First-principles data

When a sheet of Hf2ZrS4Se2 (C2/m) (2 layers) is calculated with r²SCAN+D3(BJ) (remark: doubtful), the CBM effective mass is 0.48 m_e.